compound; case; method; remark; result
Si(111), with one H on each top Si atom; etch step (*Si)SiF3 + HF(g) + H2O(g) → *SiH + H2O(g) + SiF4(g) (HF breaking the last Si-Si back bond, with H2O as the proton's relay), 1.15 nm² cell; HSE06-D3(BJ)//r2SCAN+rVV10 with a ωB97M-V cluster correction; "r2SCAN+rVV10 missed its lab check on barriers; a lower path may exist"; "activation barrier relative to the adsorbed reactants 1.64 eV; ΔE_TS vs. isolated reactants 0.94 eV; activation energy of the reverse reaction starting from the adsorbed products 2.45 eV"
a-SiO2 with 4.1 OH/nm²; reaction O-H* + SiH3(NMe2) → O-SiH3* + HNMe2 (first ligand exchange), 1.45 nm² surface cell; rev-vdW-DF2//r2SCAN+rVV10; "r2SCAN+rVV10 missed its lab check on barriers; a lower path may exist; one patch of a glass that a learned potential made"; "activation barrier relative to the adsorbed state 0.15 eV; energy of the transition state above the separated reactants -0.68 eV; reverse reaction barrier relative to the adsorbed product state 0.46 eV; maximum uphill energy along the full pathway through desorption, from any state to any later one 0.60 eV"